DFT results

1. Y3LuO6 (space group R3), +3.6% biaxial strain in the (0001) plane, other dimensions held: DFT-PBEsol direction-averaged hole mass mh (harmonic mean) 1.295 mₑ
2. Si2GeN4 (space group P21/m), +2% uniaxial strain along [100]: DFT (LDA) direction-averaged hole mass mh (harmonic mean) 1.162 mₑ, strain energy 3.545 meV per atom, tension-positive uniaxial stress 5.376 GPa
3. Ga5PAs2Sb2 (space group Cm): mBJ direction-averaged hole mass mh (harmonic mean) 0.144 mₑ
4. lonsdaleite (carbon), +1% biaxial strain in the (0001) plane: SCC-DFTB (tight binding) direction-averaged hole mass mh (harmonic mean) 0.565 mₑ, strain energy 5.138 meV per atom, mean in-plane stress σ∥ (positive = tensile) 14.21 GPa [experiment: C (diamond, Fd-3m): hole mass 1.1 m_e (single crystal, effective mass from Hall data, natural p-type, Hall measurements)]
5. ordered Mg0.5Zn0.5O (space group Pm), +2% biaxial strain in the (010) plane, other dimensions held: DFT-PBE direction-averaged hole mass mh (harmonic mean) 0.866 mₑ, strain energy 7.513 meV per atom, mean in-plane stress σ∥ (positive = tensile) 5.008 GPa
6. CaSnS3 (space group R3m): DFT-PBE direction-averaged hole mass mh (harmonic mean) 1.014 mₑ
7. vacancy-ordered double perovskite Rb2SnCl6 (space group Fm-3m), +1.5% uniaxial strain along [110]: DFT-PBEsol (remark: doubtful) direction-averaged hole mass mh (harmonic mean) 1.466 mₑ
8. GaAlB2N4 (space group Cm), -1% biaxial strain in the (100) plane: DFT (LDA) direction-averaged hole mass mh (harmonic mean) 0.760 mₑ
9. ZrS2 (space group P21/c), -1.6% biaxial strain in the (010) plane: DFT-PBEsol direction-averaged hole mass mh (harmonic mean) 0.424 mₑ, strain energy 3.076 meV per atom, mean in-plane stress σ∥ (positive = tensile) -1.370 GPa
10. B3N2P (space group Cm): DFT (LDA) direction-averaged hole mass mh (harmonic mean) 0.654 mₑ
11. AuAlTi2O6 (space group Pmm2), at 15 GPa: DFT-PBEsol direction-averaged hole mass mh (harmonic mean) 1.647 mₑ
12. Mg2YTaO6 (space group P4/mmm): DFT-r2SCAN (remark: doubtful) direction-averaged hole mass mh (harmonic mean) 1.853 mₑ
13. wurtzite AlN (space group P63mc): DFT-r2SCAN direction-averaged hole mass mh (harmonic mean) 0.705 mₑ
14. trigonal lithium metaniobate: DFT-PBEsol direction-averaged hole mass mh (harmonic mean) 1.838 mₑ
15. Ga2Al2SbAs3 (space group Fmm2): WC direction-averaged hole mass mh (harmonic mean) 0.140 mₑ
16. lead titanium oxide (space group Pm-3m), on the lattice of PbZrO3: DFT-PBE (remark: doubtful) direction-averaged hole mass mh (harmonic mean) 1.791 mₑ